Computed values

When F on O's site next to Nb on Hf's site in monoclinic HfO2 (P21/c) (charge -1, spin 1/2, on the O site with 3 Hf at a mean 2.08 Å, about C1 symmetry, nucleus: O with 3 Hf at 2.12 to 2.20 Å and 1 Nb at 2.28 Å, 2.28 Å from the atom with the most spin) is calculated with PBEsol on HSE06 geometries (remark: this charge is never the stable one), the isotropic ¹⁷O hyperfine coupling a is 3.03 MHz, the axial ¹⁷O hyperfine coupling b (A∥ = a + 2b) is -3.85 MHz, the quadrupole coupling eQVzz/h of ¹⁷O is -1.02 MHz and the net spin on the atom (in its Voronoi cell) is 0.048 electrons.